Simulation summary

At the r2SCAN+U level, tavorite-type LVPF (remark: the magnetic order is undecided) shows a magnetic moment of 0.2 μB/atom. At the HSE06 level, monoclinic Na4CuO3 (Cc, monoclinic) shows a free path beyond which half of the heat is carried at 300 K by the Boltzmann equation in HSE06 of 2.6 nm and a share of the heat-carrying phonons' scattering that is by four-phonon collisions at 300 K by the Boltzmann equation in HSE06 of 25.1 %.